Relaxed structures from a DFT study of these cases:
- an O vacancy with added F near the interface of amorphous SiO2 on β-Ga2O3(-201)
- an O vacancy near the interface of amorphous SiO2 on β-Ga2O3(-201)

They can include metastable forms and reference structures, such as a clean host or a free molecule. Learned potentials proposed many of the starting structures, and made any amorphous part.

A periodic cell (FGa60O156Si33, net moment 1 μB), relaxed in r2SCAN:
250
Lattice="10.5862 0 0 0.3246 10.5813 0 0 0 27.0751" pbc="T T T"
Ga 3.981 6.889 0.337
Ga 7.964 0.667 0.456
Ga 10.218 2.941 0.657
Ga 1.7 4.81 0.684
O 9.762 1.155 0.86
O 3.452 5.202 0.885
O 5.738 7.22 0.854
O 7.983 9.448 0.88
O 1.404 3.05 1.058
O 8.864 6.587 1.13
O 2.025 0.317 1.15
O 10.668 8.929 1.24
Ga 6.309 8.879 1.289
O 2.953 8.055 1.406
O 6.907 1.694 1.49
O 4.089 2.419 1.478
O 6.259 4.517 1.46
O 5.089 10.164 1.521
O 9.032 3.909 1.597
O 0.757 6.042 1.655
Ga 4.52 4.133 2.224
Ga 0.111 0.103 2.271
Ga 6.55 6.154 2.301
Ga 8.974 8.483 2.263
Ga 5.273 1.254 2.366
Ga 2.439 2.136 2.377
Ga 7.403 3.302 2.355
Ga 1.408 7.585 2.448
Ga 3.475 9.653 2.406
Ga 9.65 5.498 2.581
O 7.143 8.024 2.949
O 9.469 10.087 3.245
O 0.764 1.56 3.283
O 1.649 9.357 3.325
O 3.441 0.779 3.446
O 2.941 3.703 3.395
O 5.042 5.732 3.367
O 10.013 7.326 3.429
O 5.741 2.926 3.48
O 7.907 5.328 3.465
O 6.321 0.129 3.653
O 8.509 2.313 3.678
O 10.703 4.403 3.728
O 4.49 8.579 3.668
O 2.278 6.558 3.779
Ga 7.995 0.636 4.172
Ga 10.213 2.704 4.204
Ga 1.826 4.84 4.249
Ga 4.004 6.909 4.255
Ga 6.152 9.067 4.251
Ga 1.525 9.45 5.227
Ga 3.394 0.963 5.297
Ga 5.577 3.104 5.288
Ga 7.757 5.243 5.309
Ga 9.927 7.344 5.3
O 3.203 9.863 5.84
O 5.077 1.424 5.876
O 7.269 3.571 5.881
O 9.455 5.666 5.888
O 1.023 7.795 5.856
O 0.037 0.069 6
O 6.569 6.44 6.02
O 8.714 8.536 5.989
O 7.875 0.736 6.052
O 2.244 2.171 6.07
O 10.088 2.834 6.074
O 4.42 4.286 6.079
O 1.67 4.939 6.105
O 3.836 7.053 6.1
O 6.003 9.179 6.077
Ga 9.382 10.061 7.032
Ga 6.091 0.378 7.121
Ga 0.694 1.582 7.08
Ga 8.296 2.477 7.077
Ga 2.887 3.69 7.122
Ga 10.502 4.565 7.111
Ga 5.044 5.814 7.1
Ga 2.079 6.69 7.088
Ga 7.193 7.943 7.098
Ga 4.228 8.821 7.111
O 9.499 1.237 8.081
O 3.277 5.437 8.119
O 0.536 6.101 8.125
O 5.446 7.566 8.089
O 2.684 8.221 8.108
O 7.616 9.693 8.076
O 4.856 10.367 8.11
O 6.774 1.891 8.169
O 1.106 3.332 8.155
O 8.951 3.964 8.169
O 10.413 8.974 8.239
O 1.703 0.509 8.312
O 6.098 4.74 8.315
O 8.251 6.834 8.282
O 3.924 2.63 8.366
Ga 9.94 7.301 8.822
Ga 7.777 5.167 8.904
Ga 1.515 9.413 8.853
Ga 3.384 0.96 8.961
Ga 5.6 3.082 8.963
Ga 9.37 1.353 9.925
Ga 7.456 9.828 9.947
Ga 0.977 3.435 10.033
Ga 3.149 5.54 9.974
Ga 5.292 7.684 9.952
O 7.018 8.098 10.399
O 9.182 10.256 10.399
O 4.845 5.981 10.469
O 0.438 1.778 10.576
O 2.662 3.886 10.598
O 9.847 7.325 10.675
O 4.213 8.93 10.68
O 1.347 9.444 10.689
O 6.007 0.374 10.813
O 3.184 1.149 10.776
O 5.632 3.245 10.821
O 7.679 5.211 10.779
O 2.053 6.789 10.757
O 10.376 4.588 10.91
O 8.341 2.293 11.255
Ga 8.007 7.052 11.606
Ga 10.254 9.183 11.603
Ga 0.515 6.191 11.679
Ga 2.727 8.374 11.743
Ga 5.775 4.938 11.793
Ga 1.526 0.696 11.887
Ga 6.463 1.844 11.967
Ga 3.596 2.801 11.983
Ga 8.799 4.142 11.976
Ga 4.704 10.454 11.952
O 8.682 8.661 12.454
O 6.409 6.481 12.634
O 10.424 0.166 12.651
O 2.978 10.007 12.687
O 4.804 1.59 12.78
O 4.242 4.419 12.823
O 0.744 7.871 12.821
Ga 9.168 1.411 12.924
O 1.983 2.297 12.895
O 9.025 5.968 12.928
O 1.461 5.153 12.972
O 3.697 7.293 13.006
O 7.052 3.697 13.147
O 5.745 9.38 13.179
O 7.524 0.752 13.347
O 9.734 3.107 13.326
Ga 7.522 9.521 13.545
Ga 3.132 5.685 13.562
Ga 0.899 3.526 13.689
Ga 5.426 7.646 13.721
Si 8.478 6.588 14.413
Si 0.624 7.874 14.457
O 7.446 7.857 14.53
Si 7.085 3.869 14.805
O 1.722 6.822 15.021
O 9.84 7.23 15.041
O 0.961 9.35 14.974
O 7.891 5.252 15.151
O 0.844 4.138 15.405
O 4.934 7.282 15.427
O 7.749 2.549 15.499
O 5.596 3.991 15.453
O 9.363 0.388 15.624
O 3.231 5.16 15.616
Si 1.584 5.453 15.911
Si 0.598 10.438 16.105
O 1.277 1.135 16.208
O 3.364 2.781 16.34
Si 8.217 1.281 16.385
Si 4.28 4.103 16.356
Si 4.987 8.077 16.788
O 6.984 0.374 16.926
O 4.069 9.436 16.851
Si 2.229 2.014 17.203
O 6.509 8.512 17.224
O 0.995 5.859 17.323
O 0.654 9.63 17.492
O 9.026 1.773 17.683
O 4.59 4.587 17.877
O 4.356 7.168 17.992
Si 6.876 9.843 18.063
O 3.117 1.114 18.185
O 1.37 2.991 18.173
O 8.194 4.185 18.196
Si 3.948 10.185 18.297
Si 0.315 6.237 18.739
O 9.28 6.449 18.741
Si 4.96 5.909 18.781
O 6.565 6.132 18.838
Si 8.58 2.766 18.852
O 5.491 10.236 18.861
Si 1.178 9.171 18.969
Si 8.014 5.507 19.121
O 2.751 9.489 19.144
O 8.091 9.601 19.12
O 0.989 7.597 19.19
O 7.255 2.233 19.627
Si 0.779 3.423 19.624
O 0.717 5.035 19.731
O 9.862 2.865 19.818
O 10.69 9.912 19.924
O 4.336 5.856 20.273
Si 9.143 9.786 20.356
O 8.052 5.06 20.675
O 1.644 2.873 20.846
O 8.542 0.592 21.114
Si 7.33 1.628 21.14
F 4.063 10.25 21.412
O 5.979 0.874 21.544
O 8.977 8.611 21.476
O 1.961 8.625 21.567
Si 4.413 5.486 21.859
Si 7.396 4.427 22.014
O 5.796 4.656 22.037
O 3.773 2.183 22.071
O 7.653 2.838 22.139
Si 4.529 0.794 22.192
Si 2.49 3.141 22.185
O 3.092 4.63 22.241
O 4.422 6.717 22.911
Si 1.688 9.296 23.032
O 1.168 0.325 23.101
Si 9.247 8.708 23.08
O 8.175 5.069 23.251
O 0.272 8.581 23.4
O 1.571 2.836 23.5
O 8.73 10.16 23.597
O 4.55 0.386 23.742
O 8.442 7.572 23.87
O 2.991 9.05 23.941
Si 0.951 1.508 24.191
Si 7.849 6.158 24.383
Si 4.926 7.002 24.446
O 9.956 1.549 24.544
O 6.271 6.146 24.649
O 5.43 8.558 24.572
Si 4.326 9.721 24.593
Si 8.851 0.397 24.915
O 1.686 1.259 25.633
O 3.843 6.749 25.605
O 7.685 1.052 25.779
O 8.509 5.715 25.763
O 9.793 9.807 25.888
O 4.014 10.239 26.099
O 10.56 7.281 26.265
O 1.666 9.304 26.271
Si 2.199 0.055 26.605
O 10.63 4.68 26.722
Si 10.784 8.818 26.654
Si 9.651 6.049 26.825

A periodic cell (FGa60O156Si33, charge +1), relaxed in r2SCAN:
250
Lattice="10.5862 0 0 0.3246 10.5813 0 0 0 27.0751" pbc="T T T"
Ga 7.946 0.601 0.434
Ga 3.992 6.775 0.374
Ga 10.215 2.883 0.637
Ga 1.69 4.765 0.697
O 9.739 1.1 0.874
O 5.745 7.145 0.872
O 7.993 9.386 0.893
O 3.431 5.136 1.018
O 2.171 0.295 1.108
O 1.383 3.019 1.109
O 8.867 6.548 1.149
Ga 6.317 8.812 1.272
O 10.662 8.904 1.26
O 2.961 7.985 1.397
O 6.906 1.647 1.48
O 4.107 2.388 1.503
O 6.254 4.468 1.503
O 5.102 10.112 1.451
O 9.034 3.857 1.596
O 0.748 6.004 1.662
Ga 0.052 0.047 2.303
Ga 4.509 4.094 2.3
Ga 6.564 6.117 2.335
Ga 8.97 8.419 2.272
Ga 3.478 9.609 2.35
Ga 5.284 1.18 2.358
Ga 2.427 2.055 2.362
Ga 7.423 3.238 2.362
Ga 1.412 7.542 2.453
Ga 9.657 5.448 2.589
O 7.135 7.976 2.963
O 0.76 1.488 3.292
O 1.65 9.323 3.311
O 9.444 10.023 3.285
O 3.465 0.734 3.429
O 5.061 5.683 3.415
O 10.014 7.281 3.441
O 5.742 2.889 3.487
O 2.953 3.603 3.453
O 7.913 5.279 3.476
O 6.31 0.088 3.648
O 4.483 8.544 3.643
O 8.51 2.257 3.683
O 10.71 4.347 3.731
O 2.282 6.5 3.776
Ga 7.98 0.589 4.197
Ga 10.215 2.651 4.216
Ga 1.829 4.785 4.256
Ga 3.996 6.883 4.258
Ga 6.137 9.027 4.253
Ga 1.517 9.443 5.218
Ga 3.383 0.954 5.281
Ga 5.572 3.087 5.304
Ga 7.755 5.223 5.324
Ga 9.922 7.335 5.308
O 3.196 9.854 5.832
O 5.064 1.407 5.874
O 7.264 3.55 5.887
O 9.452 5.655 5.892
O 1.024 7.785 5.851
O 0.028 0.057 6.007
O 6.566 6.425 6.032
O 8.712 8.525 6.005
O 7.856 0.72 6.069
O 2.232 2.155 6.072
O 10.075 2.816 6.082
O 4.414 4.273 6.089
O 1.664 4.925 6.11
O 3.831 7.045 6.102
O 5.993 9.163 6.077
Ga 6.082 0.372 7.125
Ga 0.674 1.574 7.094
Ga 8.285 2.468 7.106
Ga 2.871 3.68 7.124
Ga 10.49 4.558 7.114
Ga 5.036 5.807 7.11
Ga 2.07 6.682 7.088
Ga 7.188 7.934 7.103
Ga 4.22 8.812 7.104
Ga 9.375 10.059 7.051
O 9.483 1.233 8.111
O 3.268 5.436 8.124
O 0.527 6.097 8.129
O 5.435 7.564 8.098
O 2.678 8.218 8.112
O 7.603 9.686 8.085
O 4.846 10.356 8.113
O 6.742 1.889 8.175
O 1.094 3.329 8.155
O 8.935 3.973 8.171
O 10.406 8.97 8.25
O 1.695 0.507 8.318
O 6.082 4.74 8.335
O 8.236 6.836 8.303
O 3.907 2.626 8.37
Ga 9.93 7.297 8.828
Ga 3.375 0.956 8.949
Ga 7.763 5.168 8.925
Ga 1.505 9.412 8.853
Ga 5.581 3.085 8.983
Ga 7.459 9.829 9.949
Ga 9.327 1.388 9.977
Ga 0.955 3.452 10.028
Ga 3.128 5.552 9.976
Ga 5.276 7.7 9.955
O 6.991 8.119 10.432
O 9.173 10.268 10.415
O 4.817 6.011 10.493
O 0.427 1.794 10.576
O 2.642 3.895 10.598
O 9.826 7.357 10.684
O 4.186 8.966 10.667
O 1.343 9.471 10.694
O 6.012 0.386 10.817
O 3.194 1.145 10.78
O 5.538 3.271 10.843
O 7.639 5.252 10.799
O 2.02 6.798 10.757
O 10.337 4.598 10.892
O 8.227 2.411 11.101
Ga 7.978 7.062 11.629
Ga 10.231 9.208 11.611
Ga 0.458 6.208 11.674
Ga 2.691 8.383 11.725
Ga 5.756 4.975 11.82
Ga 1.503 0.752 11.856
Ga 6.532 1.873 11.933
Ga 8.771 4.082 11.929
Ga 4.737 10.476 11.924
Ga 3.618 2.845 11.978
O 8.668 8.671 12.494
O 10.457 0.157 12.669
O 6.37 6.519 12.695
O 2.982 10.049 12.657
O 4.844 1.614 12.758
O 0.754 7.932 12.822
O 1.996 2.319 12.898
O 4.206 4.464 12.851
O 1.426 5.165 12.927
O 9.027 6 12.929
O 3.689 7.339 12.984
O 7.043 3.754 13.11
O 5.713 9.407 13.195
O 7.558 0.759 13.339
O 9.74 3.07 13.306
Ga 9.293 1.299 13.4
Ga 3.072 5.747 13.527
Ga 7.484 9.536 13.559
Ga 0.897 3.558 13.679
Ga 5.38 7.689 13.815
Si 8.481 6.635 14.406
Si 0.644 7.911 14.457
O 7.4 7.876 14.572
Si 7.064 3.95 14.76
O 1.739 6.804 14.929
O 9.835 7.317 15.025
O 7.905 5.295 15.143
O 1.013 9.362 15.064
O 9.55 0.712 15.37
O 7.702 2.601 15.424
O 5.582 4.086 15.394
O 0.846 4.178 15.4
O 4.692 7.498 15.492
O 3.225 5.185 15.732
Si 1.587 5.492 15.921
Si 0.637 10.533 16.103
Si 8.252 1.339 16.243
O 3.431 2.737 16.283
O 1.401 1.111 16.354
Si 4.3 4.093 16.358
O 7.225 0.135 16.546
Si 4.806 8.047 16.978
O 0.917 6.086 17.226
O 6.363 8.461 17.25
Si 2.347 2.069 17.285
O 3.896 9.344 17.355
O 10.796 9.842 17.482
O 8.969 1.805 17.582
Si 6.919 9.857 17.817
O 4.687 4.427 17.892
O 8.353 4.317 18.117
O 4.311 6.958 18.088
O 1.511 3.162 18.157
O 3.274 1.294 18.338
O 5.379 0.117 18.461
Si 0.225 6.475 18.634
O 9.188 6.677 18.635
Si 8.646 2.863 18.742
Si 4 10.326 18.687
Si 4.953 5.712 18.876
O 8.044 9.511 18.922
O 6.54 6.023 19
Si 0.821 9.456 18.961
Si 8.079 5.586 19.109
O 0.884 7.852 19.115
O 2.274 10.105 19.108
O 7.296 2.409 19.5
Si 0.789 3.631 19.552
O 0.579 5.229 19.574
O 9.955 2.862 19.67
O 10.349 10.04 20.038
O 4.258 5.494 20.328
Si 8.787 9.737 20.336
O 4.375 9.869 20.25
O 8.354 5.119 20.637
O 1.569 3.352 20.893
Si 7.131 1.83 21.002
O 7.788 0.396 21.085
F 5.599 1.744 21.331
O 8.677 8.523 21.413
O 2.85 1.28 21.527
O 2.258 9.312 21.648
Si 3.565 10.309 21.586
O 6.107 4.712 21.922
Si 4.537 5.046 21.885
O 7.882 2.843 22.001
Si 7.687 4.45 21.956
Si 2.44 2.73 22.072
O 3.678 3.738 22.298
O 4.233 6.197 22.992
Si 9.122 8.612 22.981
O 4.387 10.159 22.986
O 10.73 8.3 23.059
Si 1.527 9.115 23.082
O 8.384 5.055 23.26
O 1.549 2.591 23.439
O 8.843 10.118 23.528
O 0.948 0.04 23.596
O 8.291 7.574 23.878
O 2.668 8.5 24.051
Si 0.851 1.452 24.344
Si 4.055 9.333 24.34
Si 7.853 6.095 24.372
Si 4.84 6.64 24.453
O 5.212 8.236 24.518
O 6.274 5.915 24.581
O 9.851 1.605 24.663
Si 8.829 0.33 24.899
O 3.844 6.374 25.687
O 3.911 10.251 25.695
O 7.596 0.876 25.755
O 1.585 1.357 25.803
O 8.501 5.732 25.783
O 9.812 9.753 25.864
O 10.59 7.253 26.293
O 1.679 9.303 26.335
Si 2.236 0.058 26.542
O 10.627 4.642 26.728
Si 10.799 8.797 26.673
Si 9.661 6.027 26.833

A periodic cell (FGa60O156Si33, charge +1), relaxed in r2SCAN:
250
Lattice="10.5862 0 0 0.3246 10.5813 0 0 0 27.0751" pbc="T T T"
Ga 8.001 0.609 0.387
Ga 4.091 6.904 0.401
Ga 10.273 2.901 0.674
Ga 1.767 4.782 0.695
O 9.797 1.112 0.829
O 3.53 5.191 0.754
O 5.838 7.212 0.902
O 8.047 9.41 0.901
O 1.45 3.035 1.096
O 8.968 6.546 1.054
O 2.07 0.337 1.235
O 10.767 8.897 1.269
O 6.94 1.662 1.406
O 3.012 8.047 1.411
Ga 6.38 8.874 1.392
O 4.121 2.397 1.477
O 6.306 4.493 1.452
O 5.119 10.137 1.525
O 9.072 3.879 1.577
O 0.839 6.001 1.681
Ga 4.575 4.104 2.22
Ga 0.153 0.095 2.306
Ga 7.448 3.252 2.319
Ga 6.603 6.118 2.329
Ga 9.04 8.477 2.283
Ga 5.32 1.233 2.356
Ga 2.481 2.125 2.422
Ga 1.454 7.566 2.472
Ga 3.528 9.636 2.475
Ga 9.699 5.474 2.552
O 7.217 8.006 2.99
O 0.793 1.556 3.305
O 5.069 5.707 3.349
O 1.707 9.34 3.349
O 9.527 10.068 3.266
O 2.983 3.722 3.373
O 10.06 7.302 3.418
O 3.492 0.771 3.475
O 5.787 2.891 3.461
O 7.96 5.322 3.455
O 6.38 0.093 3.623
O 8.543 2.281 3.648
O 0.147 4.388 3.725
O 4.567 8.542 3.675
O 2.333 6.547 3.789
Ga 8.038 0.616 4.189
Ga 10.231 2.699 4.22
Ga 1.852 4.835 4.255
Ga 4.057 6.882 4.283
Ga 6.216 9.05 4.295
Ga 3.418 0.949 5.331
Ga 5.599 3.092 5.28
Ga 7.775 5.24 5.307
Ga 9.937 7.336 5.301
Ga 1.542 9.438 5.257
O 3.229 9.842 5.844
O 5.109 1.412 5.872
O 7.292 3.56 5.861
O 9.471 5.658 5.884
O 1.035 7.777 5.854
O 0.048 0.06 6.008
O 6.574 6.437 6.007
O 8.717 8.53 5.979
O 7.89 0.729 6.055
O 2.254 2.161 6.073
O 10.094 2.826 6.08
O 4.434 4.272 6.068
O 1.681 4.926 6.107
O 3.851 7.04 6.114
O 6.017 9.18 6.102
Ga 9.387 10.054 7.046
Ga 6.098 0.375 7.143
Ga 0.699 1.576 7.096
Ga 8.302 2.473 7.085
Ga 2.897 3.68 7.127
Ga 10.509 4.557 7.119
Ga 5.053 5.801 7.109
Ga 2.084 6.676 7.097
Ga 7.2 7.935 7.115
Ga 4.235 8.811 7.136
O 9.501 1.229 8.089
O 3.279 5.421 8.121
O 0.538 6.092 8.13
O 5.45 7.555 8.098
O 2.683 8.211 8.112
O 7.622 9.688 8.085
O 4.856 10.368 8.122
O 6.78 1.89 8.176
O 1.106 3.322 8.16
O 8.954 3.961 8.171
O 10.415 8.96 8.239
O 1.709 0.495 8.315
O 6.104 4.727 8.309
O 8.254 6.822 8.281
O 3.926 2.618 8.37
Ga 9.941 7.29 8.833
Ga 7.777 5.159 8.914
Ga 1.512 9.403 8.864
Ga 3.38 0.955 8.984
Ga 5.598 3.076 8.974
Ga 9.346 1.349 9.934
Ga 0.955 3.43 10.041
Ga 3.127 5.532 9.979
Ga 5.269 7.679 9.965
Ga 7.428 9.829 9.959
O 6.996 8.097 10.401
O 9.155 10.253 10.405
O 4.824 5.972 10.466
O 0.416 1.774 10.581
O 2.635 3.883 10.612
O 9.818 7.316 10.683
O 4.182 8.931 10.675
O 1.315 9.433 10.694
O 5.972 0.378 10.815
O 3.148 1.154 10.793
O 5.61 3.246 10.827
O 7.66 5.207 10.783
O 2.023 6.78 10.752
O 10.355 4.582 10.924
O 8.314 2.296 11.262
Ga 7.98 7.046 11.608
Ga 10.221 9.179 11.609
Ga 0.494 6.185 11.685
Ga 2.692 8.377 11.737
Ga 5.739 4.929 11.803
Ga 1.488 0.705 11.908
Ga 6.42 1.848 11.978
Ga 3.547 2.806 12.014
Ga 8.771 4.143 11.984
Ga 4.663 10.46 11.957
O 8.649 8.655 12.466
O 10.382 0.171 12.65
O 6.371 6.482 12.625
O 2.939 10.007 12.692
O 4.761 1.594 12.793
O 4.201 4.425 12.84
O 0.697 7.86 12.822
Ga 9.123 1.412 12.924
O 1.931 2.311 12.93
O 8.97 5.953 12.945
O 1.418 5.161 13.009
O 3.651 7.29 12.989
O 6.976 3.694 13.159
O 5.699 9.382 13.181
O 7.478 0.753 13.345
O 9.683 3.107 13.349
Ga 7.477 9.519 13.541
Ga 3.094 5.692 13.581
Ga 0.842 3.541 13.731
Ga 5.382 7.643 13.704
Si 8.407 6.579 14.419
Si 0.555 7.88 14.455
O 7.379 7.855 14.532
Si 6.981 3.87 14.815
O 0.87 9.379 14.934
O 9.775 7.224 15.045
O 1.665 6.861 15.055
O 7.786 5.256 15.162
O 0.735 4.186 15.448
O 4.816 7.234 15.386
O 7.651 2.553 15.507
O 5.49 3.962 15.484
O 9.235 0.375 15.599
O 3.138 5.149 15.641
Si 1.502 5.494 15.94
Si 0.469 10.438 16.074
O 1.117 1.149 16.274
Si 8.083 1.259 16.362
O 3.219 2.778 16.413
Si 4.168 4.079 16.382
Si 4.831 8.036 16.74
O 3.887 9.381 16.821
O 6.829 0.353 16.867
O 6.355 8.48 17.146
Si 2.087 2.007 17.274
O 0.954 5.936 17.371
O 0.496 9.557 17.423
O 8.878 1.706 17.692
O 4.477 4.558 17.911
O 4.217 7.139 17.97
Si 6.726 9.803 17.983
O 2.97 1.055 18.214
O 8.044 4.136 18.158
O 1.261 2.958 18.308
Si 3.787 10.117 18.271
Si 10.745 6.272 18.738
O 9.122 6.419 18.672
Si 8.407 2.718 18.833
Si 4.85 5.901 18.765
O 6.449 6.136 18.801
O 5.341 10.152 18.815
Si 0.987 9.203 18.919
O 7.976 9.545 19.003
Si 7.876 5.465 19.068
O 2.577 9.426 19.135
O 0.723 7.66 19.294
O 7.04 2.183 19.543
Si 0.575 3.449 19.699
O 0.508 5.061 19.738
O 9.666 2.838 19.836
O 10.553 10.097 19.831
Si 9 9.8 20.238
O 4.278 5.877 20.292
O 7.879 4.983 20.621
Si 6.946 1.543 21.034
O 1.347 3.044 21.044
O 8.117 0.454 21.103
O 5.507 0.841 21.298
O 9.081 8.557 21.288
O 3.319 10.251 21.698
Si 4.369 5.542 21.874
Si 7.293 4.343 21.986
Si 4.118 0.814 22.106
O 3.524 2.289 22.088
O 7.312 2.728 22.067
O 5.724 4.717 22.155
Si 2.306 3.317 22.299
O 3.012 4.775 22.318
O 0.879 8.766 22.512
Si 9.81 8.656 22.736
Si 2.151 9.751 22.772
O 4.49 6.832 22.898
O 8.241 4.914 23.159
O 1.225 0.553 23.305
O 9.292 10.009 23.484
O 9.299 7.348 23.552
O 4.484 0.55 23.684
O 1.487 3.067 23.699
F 6.632 9.262 23.684
O 3.082 9.133 23.972
Si 8.292 6.202 24.123
O 6.731 6.64 24.267
Si 5.21 7.061 24.323
Si 0.948 1.701 24.392
O 5.582 8.797 24.587
Si 4.285 9.976 24.625
O 9.961 1.577 24.748
Si 9.009 0.233 24.893
O 8.718 5.801 25.603
O 4.293 6.999 25.605
O 7.686 0.716 25.652
O 1.739 1.405 25.79
O 9.919 9.672 25.898
O 4.082 10.398 26.142
O 0.235 7.221 26.3
O 1.795 9.372 26.314
Si 2.244 0.152 26.702
O 10.711 4.633 26.708
Si 0.365 8.768 26.701
Si 9.791 6.035 26.778
